Computed values

[RPBE] single Co adatom on Cu(100) with 0.25 ML Al substituted into the top layer (remark: the same calculation in r2SCAN+rVV10 missed its lab check on metal adatoms; the added element's arrangement is assumed): adsorption energy from the free atom (negative if bound) = -2.829 eV
[r²SCAN+rVV10] a single Ru adatom on one layer of pseudomorphic Ta on Mo(110) (remark: this method missed its lab check on metal adatoms; the added element's arrangement is assumed): adsorption energy from the free atom (negative if bound) = -6.565 eV
[r²SCAN+rVV10] W monomer on a monolayer of Au strained pseudomorphically to Ru(0001) (remark: this method missed its lab check on metal adatoms; the adatom is metastable, as it's lower once it enters or rearranges the surface; functionals disagree on its spin; the added element's arrangement is assumed): adsorption energy from the free atom (negative if bound) = -2.679 eV
[RPBE] single Mo adatom on a pseudomorphic Mo bilayer on the W(110) surface (remark: the same calculation in r2SCAN+rVV10 missed its lab check on metal adatoms; the added element's arrangement is assumed): adsorption energy from the free atom (negative if bound) = -4.663 eV
[RPBE] single Cu adatom on a pseudomorphic Cu bilayer on the Co(0001) surface (remark: the same calculation in r2SCAN+rVV10 missed its lab check on metal adatoms; the added element's arrangement is assumed): adsorption energy from the free atom (negative if bound) = -2.286 eV